First-principles data

An H atom (of a hydroxyl; nearest O at 0.973 and 2.43 Å; its O has Ga at 1.92 Å (which has 4 O), In at 2.15 Å (5 O)) at interstitial H (charge +1; as a hydroxyl; nearest metals Ga at 2.6 Å, In at 2.8 Å, Ga at 2.9 Å, Zn at 3.0 Å and Zn at 3.4 Å) in low-density a-InGaZnO4 model with ρ = 4.75 g·cm⁻³ was studied in LAK on r2SCAN geometries (remark: such values missed their lab check, which had only other elements; a learned potential made the glass), where its ²H C_Q equals 0.277 MHz and its electric field gradient asymmetry parameter equals 0.02.